## ordered Sn₀.₄Si₀.₆ [No. 44]
DFT-r2SCAN results
mean atomic volume: 25.6 Å³ per atom

## intermetallic CoNiCu₄ [No. 123]
r²SCAN+rVV10 results
magnetic moment per atom: 0.29 μ_B/atom

## intermetallic YHfZr [No. 156]
BEEF-vdW results
D(E) averaged from about 0.2 eV below to about 0.2 eV above E_F: 1.601 states/eV per atom
⟨v_F⟩: 2.743 10⁵ m/s
ħω_p (directional average): 4.083 eV
bare in-plane plasma frequency ω_p,ab: 4.082 eV
c-axis unscreened plasma energy: 4.087 eV
product of resistivity and electron mean free path, averaged over directions: 10.06 10⁻¹⁶ Ω m²

## SiSnGe₂O₈ [No. 44]
PET-MAD-S 1.6 (machine-learned potential) results
mean atomic volume: 9.6 Å³ per atom